Calculated properties

| Compound | Symmetry | Method | Remark | Result |
|---|---|---|---|---|
| Ba₃BiAlO₃ | P2₁/m | r2SCAN+rVV10 | - | V/N 26 Å³ per atom |
| InSe: monolayer InSe with 2 O added and 1 Se removed, structure 9734fc | - | PBEsol | - | relative energy (starting structure = 0) -0.72 eV |
| NaLi₂Au₂ | P4/mbm | DFT (r2SCAN) | - | magnetization M 0.0 μB per atom |
| BaCaMgGe₂ | Amm2 | DFT (r2SCAN) | - | V/N 27 Å³ per atom |
| Mg–vacancy pair in polar HfO₂ (four-coordinated vacancy site, Δμ(O) = −3 eV) | - | r2SCAN (Freysoldt) | - | trap depth of the first electron 1.71 eV; optical ionisation energy of the first captured electron 2.83 eV; U_eff 0.350 eV; binding energy E_bind 1.21 eV |
| Lu₂AcCu₃Si₃ | P6̄m2 | DFT (r2SCAN) | - | magnetization M 0.0 μB per atom |
| Ca2AgSi | C2/m | DFT (r2SCAN) | - | E_f -0.4 eV per atom |
| Si: the Si(001) surface with 2 B, 1 P and 2 H added, and 2 Si removed, structure dfd3c9 | - | DFT (r2SCAN) | - | relative energy (starting structure = 0) -0.37 eV |
| WPd2Pt2 | R-3m | DFT (r2SCAN) | the magnetic order is undecided | largest site-resolved magnetic moment 0.38 μB; magnetisation μ_0M 0.08 T; magnitude of the spin polarization at the Fermi level 26 %; lowest energy among non-FM spin configurations, referenced to FM 0.0 meV per magnetic atom |
| LaRhGe | Pnma | DFT (r2SCAN) | - | mass density 7.79 g/cc; energy above the convex hull of competing phases 47 meV atom⁻¹; energy of cohesion 5.35 eV per atom; total DOS at the Fermi energy 0.26 per eV per atom |
| BaHo₂NiO₅ | P4/mbm | DFT (r2SCAN) | 4f moments left out | magnetization M 0.0 μB per atom |
| cubic GaN, doped with 10^17 cm⁻³ Mg, grown at 1250 °C with anion share 1 | - | HSE (33% exact exchange) | - | acceptor energy level 0.351 eV |
| Th₂CTeSe(112̄2) | P3m1 | r2SCAN+D4 | - | E_surf 0.3 J/m2 |
| Cs2Sn2O3 | Pmn21 | r2SCAN+rVV10 | - | E_ST (hole) 0.35 eV; single-particle level of the hole polaron measured from the VBM 1.02 eV |
| TaCo₂Ni | R3̄m | DFT (r2SCAN) | - | E_f -0.2 eV per atom |
| PbCuI3 | P-3m1 | r2SCAN+rVV10 | - | magnetization M 0.0 μB per atom |
| BaMo₂As₂ | Immm | PBEsol, harmonic | - | lowest Γ-point optical phonon frequency (PBEsol, negative if imaginary) 84 1/cm; highest zone-centre vibrational frequency in PBEsol neglecting LO–TO splitting 296 1/cm; lowest phonon frequency at cell-doubling q-points (PBEsol, negative if imaginary) 46 1/cm; most negative phonon frequency (PBEsol, 0 if no imaginary modes) 0 1/cm; maximum phonon frequency (PBEsol) 300 1/cm; average phonon frequency (PBEsol) 165 1/cm |
| crystal of GaSb with zinc doping of 10^19.56 per cm³, thermally annealed at 400 °C following 550 °C growth at anion share 0.75 under hydrogen at 10^−1 bar | - | r2SCAN | - | base-10 logarithm of the hole concentration per cm³ 19.56; acceptor energy level 0.0106 eV; log₁₀ of the concentration of compensating charges in cm⁻³ 12.7; chemical-potential supersaturation -0.665 eV |
| RhAsTe | R-3m | a learned potential, which relaxed it where DFT didn't | - | volume after relaxation with a machine-learning potential only 21.21 Å³ per atom; formation energy ΔE_f predicted by a machine-learned interatomic potential (MLIP) for its own relaxed structure -0.344 eV per atom; energy above hull (E_hull) from relaxation with only a machine learning interatomic potential 247 meV atom⁻¹ |
| BaAg(102) | Pnma | DFT (r2SCAN) | - | E_surf 0.4 J/m2 |
| TlAsS₃ | Immm | hybrid DFT (HSE06) | - | calculated minimum direct band gap 2.01 eV |
| Pd6B | P2/c | DFT (r2SCAN) | - | E_f -0.2 eV per atom |
| CsHf₃ZrN₅ | P6₃mc | r2SCAN+rVV10 | - | mass density 10.03 g/cc; energy above the convex hull of competing phases 29 meV atom⁻¹; energy of cohesion 6.82 eV per atom; total DOS at the Fermi energy 0.06 per eV per atom |
| NC on the Si face of 3C-SiC(111) at −2.3% strain | - | DFT (PBEsol) | counted from the hydrogen-terminated face | surface stress change -2.83 N/m |